formula & space group & system & theory & lowest zone-center optical phonon frequency (negative if imaginary) [cm⁻¹] \\
\hline
orthorhombic CoF$_{4}$Fe & Cmmm & -2.4% uniaxial strain along [010], other dimensions held & vdW-DF-C09 & -64.11 \\
NiAg & R-3m & - & EAM (force field) & 94.16 \\
ReO3-type tungsten(VI) oxide & - & - & LAK & -291.4 \\
cubic Cd$_{3}$In & Pm$\bar{3}$m & - & MACE-MPA-0 (machine-learned potential) & 56.76 \\